{"compound": "TiTaMoCo", "space_group": "P4mm", "method": "r²SCAN + spin-orbit coupling", "orbital moment per Ti atom (M ∥ c) [Bohr magnetons]": 0.006, "orbital moment per Ta atom (M ∥ c) [Bohr magnetons]": 0.015, "Ti orbital magnetic moment (spin quantization axis along a) [Bohr magnetons]": -0.011, "Ta orbital magnetic moment (spin quantization axis along a) [Bohr magnetons]": 0.003}
{"compound": "trigonal SrMg2Bi2", "space_group": "#164", "method": "r²SCAN + spin-orbit coupling", "remark": "The undoped crystal's own electrons and holes change the coefficient by 10 μV/K or more up to 10¹⁸ per cm³ at 600 K and up to 10¹⁹ at 900 K, and the second set's often at heavier doping and lower temperature too. Those values hang on the gap, and on giving electrons and holes the same relaxation time. r2SCAN usually makes a gap too narrow. HSE06 gives these bands a gap of 0.50 eV", "intrinsic S at T = 300 K (DOS scattering model) [uV/K]": -220, "intrinsic S at T = 600 K (DOS scattering model) [uV/K]": 174}
{"compound": "orthorhombic LaMg2NbN4", "space_group": "#31", "system": "Ti atom occupying a Nb lattice site, in the growth that favours it most", "method": "r²SCAN with HSE06 band edges", "defect formation energy E^f for a mid-gap Fermi level [eV]": 0.95}
{"compound": "tetragonal Au4SiP8", "space_group": "#88", "method": "r²SCAN", "V_zz at the Au nucleus [×10²¹ V/m²]": 40.6, "η of the EFG at Au": 0.07, "Au quadrupolar coupling magnitude [MHz]": 538, "Au NQR frequency ν_NQR (highest line) [MHz]": 269, "V_zz at the Si nucleus [×10²¹ V/m²]": -0.072}
{"compound": "monoclinic KFe3Cl8", "space_group": "#12", "method": "HSE06", "computed E_g [eV]": 0.5}
{"compound": "LaCo3Zn2", "space_group": "P6/mmm", "method": "r²SCAN + spin-orbit coupling", "anisotropy constant K [MJ/m³]": -0.36, "MCA energy [meV per magnetic atom]": -0.071}
{"compound": "rhombohedral Sb4Se3", "space_group": "#166", "method": "HSE06 + spin-orbit coupling", "intrinsic a-axis thermopower at 900 K [uV/K]": 19, "intrinsic S_cc(300 K) [uV/K]": 36, "intrinsic S_cc(600 K) [uV/K]": 2, "intrinsic S_cc(900 K) [uV/K]": -75}
{"compound": "LuSi/AlGaN2(0001) stack", "method": "r²SCAN", "interface energy per unit area [J/m2]": 0.12}
{"compound": "CsVSe2S", "space_group": "P-1", "method": "r²SCAN+rVV10 shifted to the HSE06 gap", "refractive index n for 589 nm light polarised at 31° to the c axis": 2.71, "index of refraction at 589 nm along a principal axis tilted 5° from b": 3.43, "refractive index at 589 nm nearly normal to the bc plane": 3.63}
{"compound": "Nb2AuIn", "space_group": "I4/mmm", "method": "r²SCAN", "Au quadrupolar coupling magnitude [MHz]": 339, "Au NQR frequency ν_NQR (highest line) [MHz]": 170}
{"compound": "GaN channel with a Ti0.7Ta0.3O2.15 dielectric", "method": "r²SCAN", "remark": "a learned potential made the glass", "mass density of the insulator [g cm⁻³]": 4.499, "electronic dielectric constant of the gate insulator": 4.361}
{"compound": "β-Mg2V2O7", "system": "antisite vanadium on the Mg sublattice, site 2i at 0.07 0.29 0.58", "method": "r²SCAN with HSE06 band edges", "remark": "further charges may be stable", "trap level E_t − E_v (+3/+2) [eV]": 1.50, "trap depth E_c − E_t (+3/+2) [eV]": 2.81, "trap level E_t − E_v (+2/+1) [eV]": 2.61, "trap depth E_c − E_t (+2/+1) [eV]": 1.71, "trap level E_t − E_v (+1/0) [eV]": 3.19, "donor ionization energy (+1/0) [eV]": 1.13}